Computed values

Formula & Space group & Case & Functional & Remark & Result \\
\hline
hydroxylated bixbyite Y2O3(111), with 3.1 bridging OH per nm², after replacing 0.5 OH per nm² by Br & - & reaction OH(surface) + HBr(g) → Br(surface) + H2O(g), 1.94 nm² surface cell & rev-vdW-DF2//r2SCAN+rVV10 & not checked against measurements & mean energy of reaction for building up this coverage from zero -1.10 eV \\
α-aluminium oxide & R-3c & vanadium substituting for Al, charge 0, spin 1, about C3 symmetry, nucleus: Al with 6 O at 1.85 to 1.97 Å, 3.52 Å from the atom with the most spin, mean of 6 alike & hybrid DFT (HSE06) & - & ²⁷Al quadrupolar coupling constant 2.26 MHz; asymmetry parameter η 0.82; spin-up minus spin-down electron count in the atom's Voronoi cell 0.002 electrons; integrated s spin density inside the atomic PAW sphere 0.001 electrons; p-projected spin magnetization within the atom's PAW sphere 0.001 electrons \\
amorphous phase of InGaZnO4 & - & reaction In-O + HCl → In-Cl + H-O of one molecule with one In-O bond, one 2.15-Å bond chosen as typical, the In under attack bonded to 5 O, the departing O to 1 Ga, 1 Zn and 2 In at 105°, 106° and 120° to that bond & PBE0-D3(BJ) on r2SCAN+rVV10 geometries & the same calculation in r2SCAN+rVV10 missed its lab check on reaction energies; a learned potential made the glass; other bonds change too; the search is unsure in glasses with a metal; the molecule falls apart with no barrier & net reaction energy E_rxn (reference: molecule in vacuum and empty glass matrix, negative values favorable) 1.06 eV \\
Ga-Zn-O in the amorphous phase (Ga:Zn at. ratio 1:2) & - & O atom (bonded to 2 Ga and 1 Zn; 2.85 Å from the defect) at interstitial H (charge -1; as H on metal; nearest metals Zn at 1.7 Å, Ga at 1.8 Å, Ga at 2.7 Å, Zn at 2.8 Å and Zn at 3.0 Å) & HSE06 on r2SCAN geometries & such values missed their lab check; a learned potential made the glass; usually not the lowest form at this charge; includes a lasting rearrangement of the glass & ¹⁷O quadrupolar coupling constant C_Q 6.12 MHz \\
Si dangling bond (backed by three Si) with added SH near the interface of SiO2 on Si0.75Ge0.25(001) strained to Si & - & in the Si0.75Ge0.25, 0.8 Å away from interface 2 & HISS & one site in one model; shallow levels aren't counted; a lower structure may be missing; its depth differs with its charge & thermodynamically stable charge state for all Fermi levels in the Si0.75Ge0.25 gap 0.00 e \\
Mg3CdTe4 & P-43m & interstitial Zn, an ordered alloy & DD-RSH-CAM & - & d_min(Zn–Te), q = +2 2.71 angstrom; d_min(Zn–Mg), q = 0 2.82 angstrom \\
isolated Ti adatom on strained W(110) (in-plane εxx = εyy = −3%) & - & - & RPBE & not checked against measurements & activation energy for adatom hopping along the easiest direction 0.443 eV \\
Ni3Si & Pm-3m & dissolved Ag, rich limits set by the pure elements or spontaneous vacancies, ignoring other compounds & RPBE on r2SCAN geometries & the same calculation in r2SCAN missed its lab check; this route is in doubt & equilibrium activation energy for diffusion by the Ni vacancy mechanism, relative to its most stable site (Ni-rich limit) 2.50 eV; Q (V_Ni mechanism, equilibrium, Si-rich, from the most stable site) 1.61 eV \\
SiHI2 on PF3-covered, Si-terminated Mo3Si(110) (PF3 coverage 3.7 nm⁻²) & - & surface cell area 1.35 nm² & RPBE//rev-vdW-DF2 & the same calculation in rev-vdW-DF2 missed its lab check on clean surfaces; the layer rearranges into a higher form than its reference, and a lower one may exist; an adsorbed state may be short-lived & ΔEf (vs. HI(g), SiH4(g), H2(g)) -0.64 eV; change in adsorption energy relative to the clean surface (positive = weaker binding) 1.47 eV \\
hexagonal vanadium mononitride & P-6m2 & In diffusing by the vacancy mechanism, initial configuration In on N site plus V(N), ground-state pair has In shifted to the V site & DFT (r2SCAN) & not checked against measurements; a structure wasn't relaxed in its final electronic state; an upper bound; activation energies built on it missed their lab check & migration energy in the (001) plane 3.91 eV; upper bound on the 3D migration barrier 4.08 eV; peak energy of the highest impurity–vacancy exchange step, measured from the most strongly bound impurity–vacancy pair 1.96 eV \\
m-zirconium oxide & - & N substituting for O neighboring N substituting for O (NO–NO), charge -1, spin 1/2, on the O site with 4 Zr at a mean 2.21 Å and the O site with 4 Zr at a mean 2.21 Å, about Ci symmetry, nucleus: Zr with 5 O at 2.07 to 2.30 Å and 2 N at 2.12 to 2.26 Å, 2.12 Å from the atom with the most spin, mean of 2 alike & DD-PBE0 on HSE06 geometries & this charge is never the stable one & spin-up minus spin-down electron count in the atom's Voronoi cell 0.001 electrons \\
Ga-Zn-O in the amorphous phase (Ga:Zn at. ratio 1:1) & - & O atom (bonded to 3 Ga at 1.84 to 1.98 Å), defect-free, melt-quenched sample 4 & DFT (r2SCAN) & such values missed their lab check; a learned potential made the glass & ¹⁷O quadrupolar coupling constant C_Q 5.11 MHz; electric field gradient asymmetry parameter 0.48 \\